| Formula | Theory | Hole mass in the heaviest direction [mₑ] | Holes' distance to the next band at their edge [eV] | Electrons' least distance to the next band, among the states near their edge [eV] | Holes' least distance to the next band, among the states near their edge [eV] | Mean mass of the heavier carrier [mₑ] | Contrast between the electrons' and the holes' directions | experiment |
|---|---|---|---|---|---|---|---|---|
| 2H-indium monoarsenide | r²SCAN+rVV10 | 0.84 | 0.00 | 0.76 | 0.00 | 0.64 | 1.3 | InAs (F-43m): hole mass = 0.41 m_e (mean value) |